Calculated properties

formula	space group	system	functional	remark	result
h-BN	P63/mmc	Mg on B's site next to O on N's site, at the measured lattice, charge +1, spin 1/2, about Cs symmetry, nucleus: N with 2 B at 1.42 to 1.43 Å and 1 Mg at 1.95 Å, with the most spin, mean of 2 alike	r2SCAN on HSE06 geometries	-	CQ(¹⁴N) 1.89 MHz; integrated spin magnetization in the atom's Voronoi volume 0.392 electrons
HfSi2	Cmcm	free-standing 1.54 nm diameter [001] nanowire, 42 atoms per repeat, as Hf14Si28	r²SCAN	-	N_broken/N_bulk for bonds no longer than 3.23 Å in the ideal cut 15 %; fraction of undercoordinated atoms in the ideal bulk-cut structure 55 %
diamond(100)-(2×1):F, one F on each dimer atom	-	etch step (*C)2(*CF)CF + F(g) → (*C)(*CF)CF2 + *C• (F• breaking the C-C back bond), 1.01 nm² supercell	HSE06-D3(BJ)//r2SCAN+rVV10 with a ωB97M-V cluster correction	not checked against measurements	binding energy of the reactant on the surface before reaction (negative if bound) -0.02 eV; product energy with respect to the separated reactants 2.02 eV
gaseous SF6	-	name: sulfur hexafluoride	binary-encounter-Bethe (BEB) theory on G0W0 levels//ωB97X-D3(BJ)	this method missed its lab check	maximum total electron-impact ionization cross section 9.15 Å²
hydroxylated monoclinic HfO2 (-111) facet with 2.3 terminal OH and 2.3 μ-OH groups per nm²	-	N atom (in C10H24N3W; bonded to C and W, and to Hf of the surface) of the adsorbed product of the step O-H* + W(NtBu)2(NMe2)2 → O-W(NtBu)2(NMe2)* + HNMe2, surface coverage 0.76 nm⁻²	r2SCAN on r2SCAN+rVV10 geometries	the product may have lower forms	net Bader charge of the nitrogen atom in the ground state -1.27 e; atoms-in-molecules (AIM) charge on N with the core vacancy present and its charge counted -1.18 e; Bader electron gain ΔN of the adsorbate in response to core ionization (overestimates the transferred charge) 0.30
reaction Ir(C2H4)2(acac)* → Ir(C2H4)(acac)* + C2H4* on Ir(211) precovered with 7.7 NH per nm²	-	1.82 nm² cell, acac: acetylacetonate	r2SCAN+rVV10//rev-vdW-DF2	the same calculation in rev-vdW-DF2 missed its lab check on clean surfaces' barriers; the barrier may be far too high, as the path may not begin at the reactant's lowest pose; any barrier to entering the layer is left out	transition-state energy relative to the gas-phase reactant -0.99 eV
reaction Ru(CH2CHCH2)2(cod)* → Ru(CH2CHCH2)(cod)* + CH2CHCH2* on Ru(0001) precovered with 7.5 CO per nm²	-	1.59 nm² cell, cod: 1,5-cyclooctadiene	optB88-vdW//rev-vdW-DF2	the same calculation in rev-vdW-DF2 missed its lab check on clean surfaces' barriers; the barrier may be too high, as the path starts above the reactants' lowest state; the saddle has no imaginary mode on a rigid slab; a lower path may have been missed; any barrier to entering the layer is left out; the saddle is mainly another motion than the bond's breaking	transition-state energy relative to the gas-phase reactant -1.00 eV
zinc-blende InAs	F-43m	interstitial Mg, charge +2	HSE06	-	onsite force constant Φii of the magnesium atom along any direction 5.2 eV/Å²
gaseous Zn(NiPr2)	-	name: (diisopropylamido)zinc	G0W0@ωB97X-D3(BJ)//ωB97X-D3(BJ)	not checked against measurements	ionisation energy of occupied level 7, counted from the highest, degenerate levels grouped 12.4 eV; ionisation energy of occupied level 8, counted from the highest, degenerate levels grouped 12.5 eV; ionisation energy of occupied level 9, counted from the highest, degenerate levels grouped 12.5 eV; ionisation energy of occupied level 10, counted from the highest, degenerate levels grouped 13.7 eV; ionisation energy of occupied level 11, counted from the highest, degenerate levels grouped 14.1 eV; ionisation energy of occupied level 12, counted from the highest, degenerate levels grouped 14.2 eV
NbN	No. 187	solute Cr atoms, element-rich limits at μi = μi(pure element) or where a vacancy formation energy reaches zero, other compounds neglected	PBEsol on r2SCAN geometries	not checked against measurements	equilibrium activation energy for diffusion by the interstitial mechanism, relative to its most stable site (Nb-rich limit) 8.63 eV; equilibrium activation energy for diffusion by the interstitial mechanism, relative to its most stable site (N-rich limit) 11.29 eV
uncovered (111) face of aluminum	-	C atom (in CO; bonded to O, and to Al of the surface) of the adsorbed product of the step CCTBA → CO* + C11H10Co2O5* (CCTBA dissociates at its Co-C bond), surface coverage 0.91 nm⁻²	PBEsol ΔSCF on r2SCAN+rVV10 geometries	its lab check passed, but had no case like this; the product may have lower forms	BE(C 1s) relative to the Fermi edge with single-line experimental calibration 285.78 eV
α-Al2O3	R-3c	La on Al's site next to Zr on Al's site, charge +2, spin 1/2, about C1 symmetry, nucleus: Al with 6 O at 1.77 to 2.24 Å, 2.24 Å from the atom with the most spin	DD-PBE0 on HSE06 geometries	-	²⁷Al CQ -8.24 MHz; integrated spin magnetization in the atom's Voronoi volume -0.007 electrons
ZrSi2	No. 63	interstitial He diffusion, slowest direction, parallel to [010]	r2SCAN + harmonic transition-state theory	not checked against measurements; most of the impurity would be trapped at vacancies, so a measured diffusivity would be lower; reaching this path from the most stable site may cost more	log₁₀ D (D in m²/s) at 100 °C -31.0; log₁₀ D (D in m²/s) at 400 °C -19.6; log₁₀ D (D in m²/s) at 800 °C -14.3; diffusion activation energy Q (from the slope of the Arrhenius plot at 400 °C) 1.89 eV; log10 of the diffusion pre-exponential factor D0 (m²/s) at 400 °C -5.4
C5H5N on a pristine TaC(100) surface	-	associative (non-dissociative) adsorption at 0.78 nm⁻²	rev-vdW-DF2	the same calculation in r2SCAN+rVV10 missed its lab check	adsorption energy E_ads (negative = exothermic) -1.30 eV
gas-phase protolysis Co(tmeda)Cl2 + CH3CH(CH3)OH → Co(CH3CH(CH3)O)(tmeda)Cl + HCl	-	tmeda: tetramethylethylenediamine	ωB97X-D3(BJ)	-	bond length r(Co–Cl) (reactant 1, reacting bond) 2.21 Å; Mayer bond order of the reacting Co-Cl bond in the first reactant 0.85; Co Hirshfeld charge (first reactant) 0.26 e; reacting H-O bond distance in reactant 2 0.96 Å; H–O Mayer bond order in the second reactant (reacting bond) 0.98
ligand-exchange pathway from Si(OCH3)4 + GeH4 to SiH(OCH3)3 + GeH3OCH3 in the gas phase	-	-	ωB97M-V//ωB97X-D3(BJ)	-	Eckart tunneling correction factor for the highest transition state at 100 °C 1; Eckart tunneling correction factor for the highest transition state at 200 °C 1; Eckart tunneling correction factor for the highest transition state at 300 °C 1; Eckart tunneling correction factor for the highest transition state at 400 °C 1
oxidation of the Ge–Si bond in SiGe (modeled as a Ge(OH)3-SiH3 cluster) by H2O2 together with F⁻ in aqueous solution	-	3 extra waters included explicitly, relative to the preassociated etchant at 1 M, multistep oxidation path	PBE0-D3(BJ)/SMD//B3LYP-D4	this method missed its lab check	Gibbs free energy of the reactant complex relative to the separated reactants at 25 °C 4.4 kJ mol⁻¹; relative Gibbs energy of TS1 (Si-F formation, 25 °C, separated reactants taken as zero) 39.7 kJ mol⁻¹; Gibbs free energy of the first intermediate (bond intact) relative to the separated reactants at 25 °C 18.3 kJ mol⁻¹; free energy of the second transition state (Ge–Si bond breaking) relative to the isolated reactants at 25 °C 31.8 kJ mol⁻¹; second-intermediate free energy ΔG measured from the separate reactants at 25 °C (bond ruptured, nothing bound in its place) -6.7 kJ mol⁻¹; Gibbs energy at 25 °C of the third activated complex (formation of the Si–O bond and transfer of hydrogen) taking the separated reactants as zero 9.1 kJ mol⁻¹
non-crystalline In2O3	-	O atom (neighbours In at 2.10 Å (which has 6 O), In at 2.11 Å (6 O), In at 2.23 Å (6 O), In at 2.32 Å (6 O)), non-defective cell, melt-quench realization 5, spectrum broadened by 1 eV, photon energies calibrated using the experimental ZnO peak	r2SCAN with a full core hole	such values missed their lab check; a learned potential made the glass	leading-edge position of the O K-edge XAS at σ_abs = 0.25 Mb 531.42 eV; center of mass of the O K-edge XAS spectrum between 528 and 548 eV 538.36 eV; energy of the 1st of 2 peaks in the oxygen K-edge X-ray absorption spectrum 533.4 eV; photon energy of O K-edge absorption peak 2 of 2 538.7 eV
oxidative attack of aqueous HO2⁻ on the Si–Ge bond of the Si(GeH3)(OH)2–GeH3 cluster model of SiGe	-	+1 explicit H2O, [etchant] = 1 M, multi-step oxidation mechanism	ωB97M-V/SMD//B3LYP-D4	this method missed its lab check; with so few waters the barrier may be far off; ωB97M-V's barriers for Ge and SiGe are far above those from measured etch rates	Δ‡G at 25 °C (greatest increase from the reactants or any preceding local minimum) 29.4 kJ mol⁻¹; per-bond log10 TST rate (rate in s⁻¹) for 1 M etchant at T = 25 °C 7.6; common logarithm of the per-bond second-order rate constant k2 in L mol⁻¹ s⁻¹ (Eyring theory, 25 °C, infinite dilution) 9.8
CoAl	Pm-3m	in shear on (112) along [-1-11], other stresses relaxed	PBEsol	-	true shear stress at a shear strain of 1.4% 1.28 GPa; true shear stress at a shear strain of 3.5% 2.98 GPa; true shear stress at a shear strain of 7% 5.33 GPa; true shear stress at a shear strain of 10.5% 7.35 GPa; true shear stress at a shear strain of 14% 9.07 GPa; true shear stress at a shear strain of 17.5% 10.2 GPa
rhombohedral perovskite AlLaO3	-	Ca substituting for La (Ca(La)), in the q = -1 charge state	r²SCAN	-	q_Bader(O) averaged over 3 atoms 2.5 Å from the defect center -1.58 e; q_Bader(O) averaged over 6 atoms 2.7 Å from the defect center -1.57 e; q_Bader(O) averaged over 3 atoms 2.9 Å from the defect center -1.56 e; q_Bader(Al) averaged over 4 atoms 3.3 Å from the defect center 2.52 e
decomposition of adsorbed CH3CH(CH3)NC(C)NCH(CH3)CH3 to adsorbed CH3CH(CH3)NCC and adsorbed CH3CH(CH3)N on Co/Si-terminated CoSi2(110)	-	-	harmonic transition-state theory on rev-vdW-DF2	this method missed its lab check on barriers	log10 of the forward rate coefficient in s⁻¹ at 200 °C 5.7; log10 of the forward rate coefficient in s⁻¹ at 300 °C 7.1; log10 of the forward rate coefficient in s⁻¹ at 400 °C 8.0; lg(k_rev/s⁻¹) at 300 °C, site-normalised, unit coverages 6.8
amorphous In-Zn oxide (In:Zn = 5:1)	-	In atom (bonded to 6 O; 3.56 Å from the defect) at an O vacancy holding two H (charge +2; as one H on metal and a hydroxyl; the missing O was bonded to 3 In; nearest metals In at 2.0 Å, In at 2.1 Å, In at 2.3 Å, Zn at 3.4 Å and In at 3.6 Å)	r²SCAN	not checked against measurements; a learned potential made the glass; without the cell's charged background, about 0.2 eV higher per unit of positive charge; with the core hole its sign may differ	initial-state In 1s binding energy relative to the average for indium in the defect-free film 0.23 eV; initial-state In 1s core-level shift (CLS) from the same atom's binding energy in the pristine structure 0.13 eV
diamond cubic Si	-	Au-Se pair (Au(Si)–Se(Si)), charge +2, spin 1/2, about Cs symmetry, nucleus: Si with 3 Si at 2.32 to 2.35 Å and 1 Au at 2.41 Å, with the most spin	DD-PBE0 on HSE06 geometries	the isotropic part lacks core polarization	A_iso(²⁹Si) -55.4 MHz; ²⁹Si anisotropic hyperfine parameter b (with A∥ = a + 2b) -26.9 MHz
ordered Mg0.5Zn0.5Se	No. 115	interstitial Cr atom (Cr(i)), alloy with an ordered atomic arrangement	r2SCAN+rVV10 with HSE06 band edges	a lower state may be missing; a further charge may be stable; a charge may not be stable	most positive stable charge state 3 e
6-layer WS2 slab with layer registry AbA BcB CaC AbA CaC AbA, anions in capitals	-	sites labeled bottom to top, uppercase for anions and lowercase for cations	rev-vdW-DF2	not checked against measurements	Ev vs. top-surface vacuum level -5.387 eV; conduction band minimum relative to the top vacuum level -4.361 eV
Cl interstitial near the amorphous Al2O3/amorphous InGaZnO4 interface	-	0.9 Å deep in a-InGaZnO4 from interface 1, coordination 1 Ga + 1 Zn (q = +1), 1 Ga + 1 Zn (q = -1)	HSE06	one site in one model; the defect moves or rebonds away from this site	net spin moment, q = -1 0.00 Bohr magnetons; shortest bond distance from the Cl atom, to a neighbouring Ga, charge state -1 2.225 Å; IAO charge of the Cl atom, charge state -1 -0.27 e
Br/InP(110) with 12.2 Br atoms nm⁻² adsorbed on the originally clean surface	-	reaction HBr(g) → Br(surface) + 1/2 H2(g), 1.47 nm² supercell	rev-vdW-DF2//r2SCAN+rVV10	r2SCAN+rVV10 missed its lab check on metals; a rebuilt layer, which a real surface needn't reach	average reaction energy from zero to this coverage -0.84 eV
pristine Cu2O (111) facet	-	surface O atom (bonded to 3 Cu, and to Si of the adsorbate; 0.1 Å above the adsorbate-free surface's top heavy atom) beside reacted SiH2I2 (split into H2ISi (on Cu and O) and I (on Cu)), surface coverage 0.81 nm⁻²	HSE06 ΔSCF on r2SCAN+rVV10 geometries	its lab check passed, but had no case like this; another termination may be more stable; the surface is metastable, as it has a lower form; includes a rearrangement of the slab; other products may be lower	O 1s core-level binding energy (CLBE, from the surface's pre-adsorption vacuum level, aligned to one measured peak) 537.14 eV; O 1s binding energy shift relative to the substrate peak 1.47 eV
gas-phase reaction SiCl2I2 + HI → SiClI3 + HCl	-	-	PW6B95-D3(BJ)//ωB97X-D3(BJ)	-	enthalpy change from reactants to products at 298 K 12.5 kJ mol⁻¹
the reactant complex of the gas-phase protolysis ScCl2F + HF → ScClF2 + HCl	-	singlet	ωB97M-V//ωB97X-D3(BJ)	not checked against measurements	ΔH_298 with respect to the isolated reactants -76.7 kJ mol⁻¹
SiH2SiH2 adsorbed on Sc/Si-terminated ScSi(010) (axes c < a < b)	-	-	r2SCAN+rVV10//rev-vdW-DF2	the same calculation in rev-vdW-DF2 missed its lab check	formation energy referenced to gas-phase SiH4 and H2 -1.59 eV